Computed values

Formula	Symmetry	System	Functional	Result
Zr3Pd4	R-3, no. 148	Cu on the Pd site (CuPd) (site 2 of 3), 1/16 substitution	rev-vdW-DF2	DOS within ~0.4 eV of EF 0.789 states/eV per atom
Ta2VMn3	P6_3/mmc, no. 194	-	PBEsol	DOS within ~0.4 eV of EF 1.313 states/eV per atom; spin polarization near the Fermi level 10.33 %; maximum local spin moment 0.634 Bohr magnetons